Computed values

r²SCAN+rVV10 gives CF4 adsorbed on α-cristobalite SiO2(101) with 4.9 single silanols per nm² (coverage 0.61 per nm², intact) (remark: this method missed its lab check) an E$_{ads}$ (negative for stable adsorption) of -0.25 eV.